First-principles data

According to PBEsol + Boltzmann transport with a constant mean free path, CrB-type ZrPt (after r2SCAN structural relaxation, unit cell with a < c < b) (remark: the same calculation in r2SCAN missed its lab check; the lattice has imaginary phonons at 295 K in one or more functionals) has an effective carrier density derived from the magnitude of the averaged Hall coefficient at 295 K of 2.36 ×10²² cm⁻³ and a Hall-effect mobility at 295 K per nm of carrier mean free path of 1.50 cm²/(V s).
According to r2SCAN+rVV10, Y-substituted wurtzite AlN (33.3% cation-site substitution) ((0001) epitaxial film, -3% biaxial strain, alloy modeled by one Al32Y16N48 SQS) (remark: this method missed its lab check) has a kt2 (electromechanical coupling) of 5.6 %.
According to r2SCAN+rVV10, an unsupported (010) nanosheet comprising 3 cationic layers of m-Hf0.5Zr0.5O2 (P21/c) (Hf planes alternating with Zr planes, no capping or adsorbates) (remark: not checked against measurements; it may have no barrier to the lower form; only metastable; the k-mesh can miss a band edge) has a higher of the two faces' vacuum levels minus the valence band edge energy of 7.65 eV, an ionisation energy on the lower-vacuum-level side of 7.29 eV, a depth of the conduction band minimum below the higher of the two surface vacuum levels of 3.59 eV, an electron affinity E_ea of the termination with the lower vacuum energy of 3.23 eV and a calculated bandgap (counting any surface states) of 4.07 eV.
According to harmonic transition-state theory on optB88-vdW//rev-vdW-DF2, the decomposition of chemisorbed or physisorbed CH2NCH to surface-bound CHNCH and H on Al/Co-terminated CoAl(110) (remark: the same calculation in rev-vdW-DF2 missed its lab check on barriers) has a log₁₀ of the forward rate constant k_f (s⁻¹) at 200 °C of 5.7, a log₁₀ of the forward rate constant k_f (s⁻¹) at 300 °C of 7.2, a log₁₀ of the forward rate constant k_f (s⁻¹) at 400 °C of 8.2 and a 300 °C reverse rate constant per site at unit coverages, log10(k/s⁻¹) of 6.7.
According to r2SCAN+rVV10//rev-vdW-DF2, Cl atom transfer from adsorbed AlHCl to the Al-terminated θ-CuAl2(001) surface, leaving AlH* (remark: this method puts whole depositions too far uphill) has a reaction energy with each species adsorbed separately of 0.12 eV.
At the r2SCAN ΔSCF on HSE06 geometries level, an O atom (bonded to 1 Si at 1.63 Å, 1 Al at 2.03 Å and 1 Ga at 2.03 Å; bonded to the added Si; 0.9 Å into the amorphous InGaZnO4 from the interface) at Si on Ga's site with added H (charge +2; 2.2 Å into the amorphous InGaZnO4 from the interface) in a stack of amorphous Al2O3/amorphous InGaZnO4 heterostructure (remark: atoms' shifts narrowly missed their lab check; one small model of the interface; includes a wider rearrangement of the stack) shows a defect-induced shift in the O 1s binding energy of the same atom of 1.69 eV.
At the ωB97M-V//ωB97X-D3(BJ) level, the gas-phase dissociation SbO⁻ → Sb⁻ + O (remark: not checked against measurements) shows a dissociation energy D_0 of 4.55 eV.
According to r2SCAN+rVV10, the reaction O-H* + MoO2Cl2 → O-MoO2Cl* + HCl at a full inhibitor layer of phenol (bound by phenol + OH* → C6H5O* + H2O; 3.6 per nm²), less one molecule per cell, on amorphous Al2O3 with 7.2×10¹⁴ OH/cm² (slab cell with a surface area of 1.11 nm²) (remark: one patch of a glass that a learned potential made; the slab has a lower form) has a reacting H···Cl separation at the transition state of 1.42 Å, a reacting Mo···O separation at the transition state of 1.90 Å, a reacting O···H separation at the transition state of 1.43 Å and a reacting Mo···Cl separation at the transition state of 2.69 Å.
At the harmonic transition-state theory on r2SCAN+rVV10//rev-vdW-DF2 level, the reaction Al(C2H5)3* → Al(C2H5)2* + C2H5* on Al/Ni-terminated NiAl(110) (remark: the same calculation in rev-vdW-DF2 missed its lab check on barriers) shows a log₁₀ of the forward rate constant k_f (s⁻¹) at 200 °C of 11.3, a log₁₀ of the forward rate constant k_f (s⁻¹) at 300 °C of 11.7, a log₁₀ of the forward rate constant k_f (s⁻¹) at 400 °C of 11.9, a 300 °C reverse rate constant per site at unit coverages, log10(k/s⁻¹) of 9.6 and a log10 of the reaction probability per incident gas molecule at 300 °C of 0.0.
According to r2SCAN + a Boltzmann size-effect model, δ-Ni2Al3 (monocrystalline with (11-20) top facet, current flow along [0001], zero surface specularity) (remark: not checked against measurements; its bulk resistivity comes from a calculation that missed its lab check) has a film resistivity ρ at t = 5 nm, T = 295 K of 16.8 μΩ-cm, a film resistivity ρ at t = 10 nm, T = 295 K of 12.6 μΩ-cm and a film resistivity ρ at t = 20 nm, T = 295 K of 9.93 μΩ-cm.
According to PBE0-D3(BJ)//ωB97X-D3(BJ), the gas-phase dissociative electron attachment e⁻ + BMe2Et → BMe2 + C2H5⁻ (remark: not checked against measurements) has a 0 K thermochemical threshold energy of 4.48 eV.
According to rev-vdW-DF2, an ordered monolayer of the thiol C6H6S (R-SH → RS* + ½ H2, R = phenyl) on pristine (100) face of TiN (2-molecule cell, 3.2 molecules/nm²) (remark: this kind of calculation missed its lab check; such tilts were far too large) has an average angle between the molecular tails and the surface normal of 62 degrees.